formula, space group, system, method, remark, result
Ta3Se4, P63/m, "(0001) surface, 8.5 Å film", r²SCAN, -, computed energy band gap 0.00 eV
CoGa3Sc, Pm-3m, "neutral V_Ga (14-fold site), calculated in a cell of 30 atoms", HSE06, -, DOS near EF (about ±0.4 eV) 0.339 states/eV per atom
CaCl6Li2Pb, R3, -, r²SCAN, -, computed widest band gap in the vicinity of the Fermi level 4.542 eV; computed gap between the highest occupied and lowest unoccupied levels 4.542 eV
ordered InP0.375As0.625, R3m, "neutral V_In (site 3 of 8), calculated in a cell of 48 atoms", AM05, "doubtful: the moment doesn't fit the electron count, so bands are partly filled on this k-mesh", computed gap between the highest occupied and lowest unoccupied levels 0.000 eV
BaMg4Ge3, P4/mmm, "neutral Ge interstitial, 32-atom cell", optB88-vdW, -, DOS near EF (about ±0.4 eV) 0.225 states/eV per atom
GdPt2Si2, P4/nmm, "(100) facet, t_film = 4.2 Å", BEEF-vdW, -, magnetization M 1.40 μ_B/atom
MgPd2Sb, Fm-3m, -, HSE06, -, computed energy band gap 0.00 eV
CoLaNiP2, I-4m2, "(100) facet, t_film = 7.6 Å", HSE12, -, DOS near EF (about ±0.2 eV) 0.202 states/eV per atom; electron spin polarization in an energy window around EF 43.50 %; maximum spin magnetic moment on a single atom 1.805 Bohr magnetons